First-principles data

Task: estimate the r2SCAN result for hexagonal CsMo3Te3 (P63/m).
Answer: volume per atom 30.5 Å^3/atom